Simulation summary

orthorhombic V5Mo in Cmmm by PBEsol+DMFT → largest long-lived d-shell local moment in the paramagnetic state 0.318 μB, largest instantaneous d-shell moment m_inst 1.912 μB, quasiparticle mass enhancement 1.293
tetragonal Ni2PtMo in I4/mmm by r2SCAN meta-GGA → DOS within ~0.2 eV of EF 0.752 states/eV per atom, Fermi velocity averaged over the Fermi surface 3.619 10⁵ m/s, direction-averaged Drude plasma frequency 4.999 eV, intraband plasma energy for polarisation parallel to the basal plane 5.794 eV, c-axis Drude plasma frequency 2.799 eV, orientationally averaged ρλ figure of merit 8.656 10⁻¹⁶ Ω m²